Simulation summary

formula; system; method; remark; result
clean Ge(001)-2×1; "reaction AsH2C(CH3)3(g) → AsHC(CH3)3* + H* (dissociative adsorption; AsHC(CH3)3 goes to the Ge atom and H to the Sn atom) at the two atoms of one dimer (bare Ge and bare Sn), 2.56 nm² cell"; r2SCAN+rVV10; -; "ΔE_ZPE of the intrinsic activation barrier (adsorbed state → TS) -0.09 eV; zero-point correction to ETS, with the separated reactants as the zero of energy -0.08 eV; ZPE contribution to the adsorption energy of the precursor state before reaction 0.02 eV; zero-point vibrational contribution to the energy of reaction, with the separated reactants as the zero of energy and the product as the final state -0.02 eV"
cubic BP; Al in an interstitial position, charge state +2, 1 unpaired electron, free-carrier scattering neglected, defect concentration 1 × 10²⁰ cm⁻³, T = 300 K, RTA; PBEsol (partly with r2SCAN force constants) + T-matrix and Boltzmann transport; "the same calculation in r2SCAN missed its lab check on dopants that give free carriers; leaves out scattering by the defect's spin or reorientation; from a small supercell, whose images affect the defect strongly; sensitive to a small gap between the defect's levels"; "vibrational frequency below which modes carry 50% of the phonon heat flux 3.4 THz; MFP at the 50% point of the phonon thermal conductivity accumulation function 1000 nm"
α-cristobalite SiO₂(101) surface with 4.9 single silanol groups per nm²; "C atom (in CH2Zn; bonded to 2 H and Zn) of the adsorbed product of the step O-ZnMe* + H → O-Zn(CH2)* + H2 (earlier: ZnMe2 binds at O-H and loses Me as CH4), adsorbate coverage of 0.61 per nm²"; r2SCAN on r2SCAN+rVV10 geometries; the product may have lower forms; "ground-state Bader charge of C -0.47 e; ground-state local spin moment of C 0.46 μB"
amorphous InGaZnO₄ with a surface OH density of 6.9 nm⁻²; "band of the wag of CH2 bonded to C and N (mixed with the umbrella of CH3 bonded to C; 2 modes per cell) at the reacting site before the step O-SiH2(NEt2)* + H2O → O-SiH2(OH)* + HNEt2 (earlier: SiH2(NEt2)2 binds at O-H and loses NEt2 as HNEt2), 1.2 nm² per periodic cell"; DFT-PBEsol; "such values missed their lab check in r2SCAN+rVV10; one small patch, and a learned potential made the glass"; ω_harm (intensity-weighted mean) 1341 cm⁻¹